First-principles data

compound  symmetry  case  theory  volume [Å3/atom]
Zr2Te3  R-3  +1.5% uniaxial strain along [0001]  MACE-MPA-0 (machine-learned potential)  28.8